- Cu$_{4}$PtSr in P$\bar{6}$m2, Cu-site Pd (6-fold site), 1 of 24 replaced: DFT-PBEsol density of states within about 0.4 eV of the Fermi energy 0.297 states/eV per atom
- β-nickel monoaluminide, Ni-site Nb, 1 of 16 replaced: DFT-r2SCAN density of states within about 0.4 eV of the Fermi energy 0.499 states/eV per atom
- Ce$_{2}$Si$_{7}$(1 1 0) surface in Cmmm, thickness t = 5.7 Å: DFT-HSE06 density of states within about 0.2 eV of the Fermi energy 0.368 states/eV per atom
- WPd4 in R-3m, (10-11) surface, 7.1 Å film: HSE12s calculated band gap 0.00 eV
- AlNiYb(10$\bar{1}$0) surface in P$\bar{6}$2m, thickness t = 17.1 Å: DFT-r2SCAN (remark: doubtful) density of states within about 0.2 eV of the Fermi energy 1.671 states/eV per atom
- VCrRu10 in P1: MACE-MPA-0 (machine-learned potential) cell volume per atom 13.8 Å³ per atom
- HfPdSn in P6$_{3}$mc, neutral Pd monovacancy, 36-site supercell: DFT-HSE06 density of states within about 0.4 eV of the Fermi energy 0.180 states/eV per atom
- Sr3Zn3SiGe2 in R32: PET-OMat-S (machine-learned potential) enthalpy of formation -0.48 eV/atom
- Cu$_{6}$O$_{8}$Sn in Fm$\bar{3}$m, neutral Sn self-interstitial, 30-site supercell: DFT-PBEsol density of states within about 0.4 eV of the Fermi energy 0.478 states/eV per atom
- Al$_{5}$CuY$_{3}$ in P$\bar{6}$2m: PET-MAD-S 1.6 (machine-learned potential) K$_{0}$ 72 GPa
- C$_{3}$OSe$_{4}$Y$_{8}$ in R$\bar{3}$m, neutral Se monovacancy (site 2 of 2), 32-site supercell: DFT-PBEsol density of states within about 0.4 eV of the Fermi energy 0.335 states/eV per atom
- O$_{6}$Rh$_{2}$Sr in P$\bar{3}$1m: r2SCAN+D3(BJ)-ATM density of states within about 0.4 eV of the Fermi energy 0.419 states/eV per atom, spin polarization near E$_{F}$ -56.85 %, maximum spin magnetic moment on a single atom 0.918 μ_B